Q: What does optB88-vdW//rev-vdW-DF2 give for decomposition of adsorbed Al(CH$_{3}$)F$_{2}$ to adsorbed AlF$_{2}$ and adsorbed CH$_{3}$ on the Mo(111) surface (remark: this method puts whole depositions too far uphill)?
A: The ΔE$_{rxn}$ (species adsorbed separately) is 0.21 eV.

Q: What does rev-vdW-DF2 give for decomposition of adsorbed BH$_{2}$OH to adsorbed BH$_{2}$ and adsorbed OH on the Ru(0001) surface (remark: not checked against measurements)?
A: The ΔE$_{rxn}$ (species adsorbed separately) is 0.73 eV.